Sn2Se3 (space group Pnma), (010) surface, 8.0 Å film by PBEsol (remark: doubtful: the cells may differ in a second way, such as a distortion that only some of them made, so their differences needn't come from the stated change) -> theoretical energy gap 1.19 eV
InCaSrN(001) (space group Cmcm), 7.4 Å thick layer by BEEF-vdW -> density of states N(E) averaged over approximately EF ± 0.2 eV 0.483 states/eV per atom